DFT results

* reaction AlH3(N(CH3)3)* → AlH2(N(CH3)3)* + H* on Mo(110) precovered with 2.9 (CH3)3CN per nm², slab cell with a surface area of 1.75 nm²: rev-vdW-DF2 (remark: this method missed its lab check on clean surfaces' barriers) energy of the transition state relative to the gas-phase reactant -2.47 eV
* reaction Rh(CH2CHCH2)(CO)2* → Rh(CO)2* + CH2CHCH2* on Si-terminated MnP-type RhSi(011) (axes b < a < c) precovered with 7.6 I per nm², slab cell with a surface area of 1.58 nm²: RPBE//rev-vdW-DF2 (remark: the surface itself rearranges; the layer rearranges into a higher form than its reference, and a lower one may exist; only an estimate, as no saddle converged) energy of the transition state relative to the gas-phase reactant 4.45 eV
* the reaction HCOOH* → HCO* + OH* on Ru(0001) precovered with 2.9 CH2CHCH2 per nm², 1.02 nm² cell: RPBE//rev-vdW-DF2 (remark: any barrier to entering the layer is left out) energy of the transition state relative to the gas-phase reactant 0.49 eV
* decomposition of CH<sub>3</sub>CH<sub>2</sub>I* into C<sub>2</sub>H<sub>5</sub>* and I* over Rh(111) with MeCp preadsorbed at 1.9 × 10¹⁴ cm⁻², slab cell with a surface area of 1.57 nm²: r²SCAN+rVV10//rev-vdW-DF2 (remark: the same calculation in rev-vdW-DF2 missed its lab check on clean surfaces' barriers; any barrier to entering the layer is left out; the slab's lower magnetic state isn't used) energy of the transition state relative to the gas-phase reactant -0.98 eV